- near-interface As_Si–H complex in HfO2/SiO2/Si0.75Ge0.25(001) with Si0.75Ge0.25 strained to Si, 3.1 Å into Si0.75Ge0.25 from interface 1 (top (001) face of Si0.75Ge0.25, in contact with SiO2): r2SCAN meta-GGA (remark: one site in one model; the passivant doesn't stay bonded at the defect; not checked against measurements) energy gained by binding H, relative to interstitial H 6.6 Å into Si0.75Ge0.25, for EF at the Si0.75Ge0.25 valence-band edge 0.22 eV, E_bind(H) w.r.t. H_i 6.6 Å into Si0.75Ge0.25, positive if bound, EF = E_midgap of Si0.75Ge0.25 0.79 eV, hydrogen binding energy (> 0 if bound) relative to the interstitial 6.6 Å within Si0.75Ge0.25, EF at the CBM of Si0.75Ge0.25 0.81 eV